Mo-site In in MoAl₅ (R-3c, No. 167) (1 in 8) was studied in PBEsol, where its substitution energy equals 3.59 eV.

Within HSE06+D3(BJ), Sn substituting for Sb in SbSeCl (R-3m) (1 in 8) (remark: doubtful: it includes the strain energy of another functional's geometry) is found to have a substitution energy of -0.19 eV.

Ca-site Lu (12-fold site) in Ca₃Au₂Zn₂Sb₄ (P-3m1, No. 164) (1 in 9) was studied in HSE06 (remark: doubtful: it includes the strain energy of another functional's geometry), where its substitution energy equals 1.09 eV.

N-site As (site 2 of 2) in orthorhombic magnesium germanium nitride (Pna2₁, No. 33) (1 in 16) was studied in rMS-RPBEl, where its substitution energy equals 2.34 eV.

Within optB88-vdW, Al-site Pb in V₃Al₂C (P4₁32, No. 213) (1 in 8) (remark: doubtful: it includes the strain energy of another functional's geometry) is found to have a substitution energy of 2.96 eV.

Se-site Cl in Cd₃S₂Se (Fdd2, No. 43) (1 in 4) was studied in r2SCAN, where its substitution energy equals 0.59 eV.

Fe-site Al in Fe₂PtNi (I4/mmm, No. 139) (1 in 16) was studied in PET-OMat-S (machine-learned potential), where its substitution energy equals -1.30 eV.

Zn substituting for Hg (site 2 of 4) in Hg4BiS2Cl5 (P21) (1 in 8) was studied in PET-OMat-S (machine-learned potential), where its substitution energy equals -1.09 eV.

Within optB86b-vdW, Zn substituting for Co in MgIrCoAl (F-43m) (1 in 8) (remark: doubtful: it includes the strain energy of another functional's geometry) is found to have a substitution energy of -0.01 eV.

Ta-site Pt in β-TaNO (P2₁/c, No. 14) (1 in 8) was studied in PBEsol, where its substitution energy equals 8.54 eV.

Within MS-B86bl, Si-site Al in cerium disilicide (I4₁/amd, No. 141) (1 in 20) (remark: doubtful: it includes the strain energy of another functional's geometry) is found to have a substitution energy of 0.14 eV.

Within LDA, Au substituting for Hg in Cd3HgSe4 (Pmn21) (1 in 4) (remark: doubtful: it includes the strain energy of another functional's geometry) is found to have a substitution energy of 1.82 eV.

Pd-site Pt in SrPdSi (P2₁3, No. 198) (1 in 16) was studied in PBEsol, where its substitution energy equals -0.66 eV.

Al-site In (site 2 of 2) in LaIrAl₂ (R3m, No. 160) (1 in 16) was studied in LDA (remark: doubtful: it includes the strain energy of another functional's geometry), where its substitution energy equals 0.42 eV.

Within r2SCAN, Bi-site Sn in Zr₆PdBi₂ (P31m, No. 157) (1 in 6) is found to have a substitution energy of -0.32 eV.

Within PET-OMat-S (machine-learned potential), Ge substituting for As (site 2 of 2) in a sheet of As2O3 (1 in 8) is found to have a substitution energy of 0.53 eV.

Within BEEF-vdW, B substituting for Ga (site 1 of 3) in In3Ga3As2Sb4 (Pmm2) (1 in 6) (remark: doubtful: it includes the strain energy of another functional's geometry) is found to have a substitution energy of 1.89 eV.

Within HSE06, Zr-site W in Zr₄Nb₂C₃N₃ (C2/m, No. 12) (1 in 12) (remark: doubtful: it includes the strain energy of another functional's geometry) is found to have a substitution energy of 3.38 eV.

Pt-site Cu in Rh₇Pt (Fm-3m, No. 225) (1 in 4) was studied in PET-OMat-S (machine-learned potential), where its substitution energy equals 0.49 eV.

Cd substituting for In (site 3 of 5) in Au4In5Sn3 (Cm) (1 in 15) was studied in r²SCAN+SOC (remark: doubtful: it includes the strain energy of another functional's geometry), where its substitution energy equals -0.02 eV.

In substituting for Si in Li4Ca2MgSi2N6 (C2/m) (1 in 4) was studied in HSE06 (remark: doubtful: it includes the strain energy of another functional's geometry), where its substitution energy equals 6.81 eV.

Within HSE06, In-site Ge (next to 1 P and 3 Sb) in In₂Al₃P₃Sb₂ (R3m, No. 160) (1 in 8) is found to have a substitution energy of 0.94 eV.

P-site Sn (site 3 of 5) in In₆Al₂P₅As₃ (P1, No. 1) (1 in 10) was studied in PBEsol, where its substitution energy equals 1.49 eV.

Within LDA, Zr-site Ta in ZrNbO₄F (P222₁, No. 17) (1 in 4) (remark: doubtful: it includes the strain energy of another functional's geometry) is found to have a substitution energy of 3.26 eV.

Within r²SCAN+rVV10, In-site Hg in CuAu-type copper indium disulfide (1 in 8) is found to have a substitution energy of 1.48 eV.

Cu substituting for Fe in FePd3 (P63/mmc) (1 in 6) was studied in PBEsol, where its substitution energy equals 0.22 eV.

Cd substituting for Cu in CuF3 (R-3c) (1 in 8) was studied in LAK (remark: doubtful: it includes the strain energy of another functional's geometry), where its substitution energy equals -0.96 eV.

Within optB88-vdW, Ag-site Cd in Pd₅Au₂Ag (Pbam, No. 55) (1 in 4) (remark: doubtful: it includes the strain energy of another functional's geometry) is found to have a substitution energy of -0.93 eV.

Within r²SCAN+D3(BJ), Ca-site Bi in β-tricalcium dinitride (1 in 18) is found to have a substitution energy of 2.78 eV.

Within N12, Se-site As (next to 2 Cd and 2 Zn) in Cd₃Zn₅S₅Se₃ (Cm, No. 8) (1 in 6) (remark: doubtful: it includes the strain energy of another functional's geometry) is found to have a substitution energy of 1.91 eV.

Al-site Zn in Ba₂AlSbO₆ (Fm-3m, No. 225) (1 in 4) was studied in PBEsol, where its substitution energy equals 5.33 eV.

Ag-site In in silver aluminum ditelluride (I-42d, No. 122) (1 in 8) was studied in r²SCAN+rVV10 (remark: doubtful: it includes the strain energy of another functional's geometry), where its substitution energy equals 1.32 eV.